Calculated properties

Calculations on RbGaBiH (P3m1, No. 156) with PBEsol (remark: without LO-TO splitting) yield a highest-frequency Γ mode without LO–TO splitting of 1527 cm^-1.